{"formula": "CH3CH2OH(a) → CH3CH2O(a) + H(a) on the Mo(110) facet", "xc": "harmonic transition-state theory on optB88-vdW//rev-vdW-DF2", "remark": "the same calculation in rev-vdW-DF2 missed its lab check on barriers", "log10(kf/s⁻¹) at 200 °C": 11.7, "log10(kf/s⁻¹) at 300 °C": 12.0, "log10(kf/s⁻¹) at 400 °C": 12.1, "log10 of the reverse rate constant in s⁻¹ at 300 °C, per site at unit coverages": -2.8, "base-10 logarithm of the reactive sticking coefficient at 300 °C": 0.0}
{"formula": "CCHCHC(ads) → 2 CHC(ads) on Ru(10-11)", "xc": "harmonic transition-state theory on r2SCAN+rVV10//rev-vdW-DF2", "remark": "the same calculation in rev-vdW-DF2 missed its lab check on barriers", "log10(kf/s⁻¹) at 200 °C": -1.6, "log10(kf/s⁻¹) at 300 °C": 1.1, "log10(kf/s⁻¹) at 400 °C": 3.0, "log10 of the reverse rate constant in s⁻¹ at 300 °C, per site at unit coverages": 0.4}
{"formula": "surface reaction CHC(O)CCHCHC_ads → CCHCHCCO_ads + CH_ads over Rh(211)", "xc": "harmonic transition-state theory on r2SCAN+rVV10//rev-vdW-DF2", "remark": "the same calculation in rev-vdW-DF2 missed its lab check on barriers; the slab's lower magnetic state isn't used", "log10(kf/s⁻¹) at 200 °C": 2.7, "log10(kf/s⁻¹) at 300 °C": 4.6, "log10(kf/s⁻¹) at 400 °C": 6.0, "log10 of the reverse rate constant in s⁻¹ at 300 °C, per site at unit coverages": 1.4}